Simulation summary

calcium palladium boride (Ca2Pd6B) (Fm-3m) by mBEEF → DOS near E_F (about ±0.2 eV) 0.199 states/eV per atom
CaPdAl2Ge (I4mm) by r²SCAN+rVV10+SOC → DOS near E_F (about ±0.2 eV) 0.226 states/eV per atom
Sc-Pd-Ag compound Sc2Pd3Ag (P4mm), +2% biaxial strain in the (001) plane, other dimensions held by LDA → DOS near E_F (about ±0.2 eV) 0.595 states/eV per atom
Ti-Ir-Au compound Ti4IrAu (P4/mmm) by r²SCAN (remark: doubtful: the average over energy may be far from the value at the Fermi level itself, and can even change the other way) → DOS near E_F (about ±0.2 eV) 0.453 states/eV per atom
Ta2Au (Fmmm) by WC → DOS near E_F (about ±0.2 eV) 0.649 states/eV per atom, mean Fermi speed 5.042 10⁵ m/s
Nb2N (P42/mnm) by LDA → DOS near E_F (about ±0.2 eV) 0.724 states/eV per atom
manganese silver indium telluride (MnAgIn2Te4) (I-42m), -3% biaxial strain in the (001) plane by r²SCAN → DOS near E_F (about ±0.2 eV) 0.341 states/eV per atom, DOS spin polarization near E_F -74.66 %, largest atomic spin magnetic moment 4.084 Bohr magnetons
θ-Al2Cu by PBEsol+D3(BJ) → DOS near E_F (about ±0.2 eV) 0.339 states/eV per atom